DFT results

BaV(AsO4)2 in #12 | r²SCAN+U | minimum As–O interatomic distance 1.66 angstrom | minimum V–O interatomic distance 1.86 angstrom | minimum Ba–O interatomic distance 2.75 angstrom
PdAu2 in I4/mmm | r²SCAN | minimum Pd–Au interatomic distance 2.81 angstrom
C11H17NO2 in #4 | r²SCAN+rVV10 | minimum H–O interatomic distance 0.98 angstrom | minimum H–N interatomic distance 1.02 angstrom | minimum C–H interatomic distance 1.08 angstrom | dNN(C–C) 1.39 angstrom
Cu5Zn4Te3O18 in #15 | r²SCAN | minimum Cu–O interatomic distance 1.90 angstrom | minimum Te–O interatomic distance 1.91 angstrom | minimum Zn–O interatomic distance 1.91 angstrom